With rev-vdW-DF2, we obtain for CH3CNCH2 adsorbed on Al/Cu-terminated θ-CuAl2(101) a C-C bond length within the adsorbate of 1.50 Å.